DFT results

PBEsol gives ruthenium aluminide (#123) (-2.4% biaxial strain in the (001) plane) a density of states within about 0.4 eV of the Fermi level of 0.704 states/eV per atom.